GeS₂ in P4₂/nmc, ultrathin sheet, number of layers: 1 by PBE+D3(BJ) => ionisation energy 5.6 eV
CdHgSTe in P3m1, (11-20) surface, 4.4 Å film by PBEsol => ionisation energy 5.6 eV